| Formula | Space group | Theory | Result |
|---|---|---|---|
| PbCu(SO4)(OH)2 | P21/m | r²SCAN+rVV10 | electron effective mass along b 1.4 m₀; electron effective mass me* at 2° from a 3.8 m₀; electron effective mass in a direction tilted 2 degrees from the perpendicular to the ab plane 19 m₀ |
| rhombohedral Mn2TiSnO6 | R3 | r²SCAN+U | effective mass of electrons in the (001) plane 1.6 m₀; electron effective mass along c 1.6 m₀ |
| C9H14N2O2S | P-1 | r²SCAN+rVV10 | electron effective mass along a direction 6° from [1−10] 2.4 m₀; electron effective mass along a direction 5° from [110] 3.7 m₀; electron effective mass in a direction tilted 5 degrees from the perpendicular to the ab plane 9.4 m₀ |
| rhombohedral PuZn3As3 | R-3 | DFT (r2SCAN) | effective mass of electrons in the (001) plane 14 m₀; electron effective mass along c 11 m₀ |
| triclinic CuTeF6 | P-1 | DFT (r2SCAN) | effective mass mn* for electrons 16° away from the c axis 0.83 m₀; electron effective mass me* at 16° from a 0.96 m₀ |
| triclinic C8H6BrIN2O3 | P-1 | r²SCAN+rVV10 | electron effective mass me* at 19° from a 1.4 m₀; electron effective mass along a direction 2° from [110] 9.9 m₀ |
| monoclinic cesium dihydrogen phosphite (CsH2PO3) | P21/c | DFT (r2SCAN) | electron effective mass along a direction 26° from [101] 1.8 m₀; electron effective mass along b 4.0 m₀; electron effective mass along a direction 3° from [10−1] 5.5 m₀ |
| triclinic Na2CoSi4O10 | P-1 | r²SCAN+U | electron effective mass along a direction 15° from [110] 1.8 m₀; electron effective mass along a direction 24° from [101] 2.2 m₀; electron effective mass along a direction 9° from [011] 2.8 m₀ |